Si(100)-(2×1):H with one H per dimer atom, reaction HfCp2Cl2 → Hf(C5H5)2Cl* + Cl* (opening one of the surface's Si-Si bonds; HfCp2Cl2 = dichlorobis(cyclopentadienyl)hafnium), in-plane cell area 1.18 nm² by r2SCAN+rVV10 (remark: this method missed its lab check on barriers; a lower path may exist; the saddle may be that of another motion) -> activation barrier (from the adsorbed state) 2.22 eV, transition-state energy (relative to the separated reactants) 1.67 eV
amorphous mixed oxide of indium, gallium and zinc in the atomic proportions 2:1:2, Ga atom (bonded to 4 O; to 5 O without the defect; 3.30 Å from the defect) at an O vacancy holding one H (charge +1; as H on metal; the missing O was bonded to 1 In, 1 Ga and 2 Zn; nearest metals Zn at 2.0 Å, Zn at 2.0 Å, Ga at 2.2 Å, In at 2.9 Å and Zn at 3.1 Å) by HSE06 on r2SCAN geometries (remark: such values missed their lab check; a learned potential made the glass; includes a lasting rearrangement of the glass) -> quadrupole coupling C_Q of ⁷¹Ga 21.1 MHz
Mo (space group Im-3m), vacancy-trapped phosphorus, P coordinated by 14 Mo by r2SCAN -> vibrational energy ħω of P in the fixed host (lowest of three modes) 20 meV, vibrational energy ħω of P in the fixed host (middle of three modes) 20 meV, vibrational energy ħω of P in the fixed host (highest of three modes) 20 meV
CC(O)O on Ir(211) by rev-vdW-DF2 -> shortest bond from adsorbate C to surface Ir 1.99 Å, shortest bond from adsorbate O to surface Ir 2.14 Å, C-C bond length within the adsorbate 1.48 Å, longest C-O bond length within the adsorbate 1.41 Å